Mg3SbN [Pm-3m] / r2SCAN / energy of formation -0.76 eV/atom
Ru2Al2Ge [P-3m1] / r2SCAN / energy of formation -0.41 eV/atom
TbMgNi4H4 [Pmn21] / r2SCAN / energy of formation -0.33 eV/atom
Zn2Ga7P9 [Imm2] / r2SCAN / energy of formation -0.40 eV/atom
LaBr [R-3m] / r2SCAN+rVV10 / energy of formation -1.56 eV/atom
ordered Ba0.5Sr0.5Cd [Fm-3m] / PBE / energy of formation -0.33 eV/atom
YGaGeO5 [Pbam] / r2SCAN / energy of formation -2.60 eV/atom
LiZnNb3O9 [P3c1] / r2SCAN / energy of formation -2.66 eV/atom
Na3SnS3 [C2/m] / r2SCAN+rVV10 / energy of formation -1.01 eV/atom
KSn2Br5 [I4/mcm] / r2SCAN / energy of formation -1.14 eV/atom
V3IrBe4 [Im-3m] / r2SCAN / energy of formation -0.08 eV/atom
Ge2AsS2 [C2/m] / r2SCAN+D4 / energy of formation -0.23 eV/atom
MgMoB4 [P6/mmm] / r2SCAN / energy of formation -0.33 eV/atom
CsZnScS3 [Cmcm] / r2SCAN+rVV10 / energy of formation -1.70 eV/atom
CaSnP2Se6 [P-1] / r2SCAN / energy of formation -0.66 eV/atom
Y2MgCdPb2 [Immm] / r2SCAN / energy of formation -0.54 eV/atom
RhSn2 [I4/mcm] / r2SCAN / energy of formation -0.35 eV/atom
ordered RuGa0.5Al1.5 [P4mm] / r2SCAN+rVV10 / energy of formation -0.65 eV/atom
Ni2TaTe2 [C2/m], no spin / r2SCAN+rVV10 / energy of formation -0.26 eV/atom
NaScCr2O8 [C2/m] / r2SCAN / energy of formation -2.33 eV/atom
PdTe3Se2 [P-3m1] / r2SCAN+rVV10 / energy of formation -0.07 eV/atom
TlIn3I2Br2 [P21/m] / r2SCAN+rVV10 / energy of formation -0.68 eV/atom
Th2ReN3 [Immm] / r2SCAN+rVV10 / energy of formation -1.46 eV/atom
Cs2RbKI4 [P4/mmm] / r2SCAN+rVV10 / energy of formation -1.74 eV/atom